crystal & symmetry & system & theory & result \\
\hline
Ga$_{3}$BP$_{4}$ & Amm2 & - & r2SCAN & formation energy -0.34 eV per atom \\
Pb$_{3}$MgS$_{4}$ & C2/m & (001) biaxial strain, ε = +2% & PBEsol & hole mass (harmonic mean over directions) 0.244 m_e; energy relative to the unstrained cell 6.030 meV/atom; mean in-plane stress, positive in tension 2.032 GPa \\